Q: What does HISS give for interstitial H near the interface of orthorhombic HfO2(100) on amorphous SiO2 (6.4 Å into the amorphous SiO2 from interface 1, bonded to 1 O at charge +1, bonded to 1 Si at charge -1) (remark: one site in one model; its depth differs with its charge; the same calculation in HSE06 missed its lab check)?
A: The transition level above valence band of orthorhombic HfO2 (+1/-1) is 4.97 eV.